DFT results

- Mg3O2(SeO3) (P2/c): r2SCAN+rVV10 E_f -2.30 eV per atom
- rhombohedral MoInO3 (R3c): HSEsol E_f -1.61 eV per atom